Simulation summary

r2SCAN with semicore states gives an In atom (bonded to 6 O at 2.03 to 2.28 Å) in amorphous InGaZnO4 with a low mass density of 4.75 g cm⁻³ (no defects, quench #7) (remark: such values missed their lab check, which had only other elements; a learned potential made the glass) a C_Q(¹¹⁵In) of -181 MHz.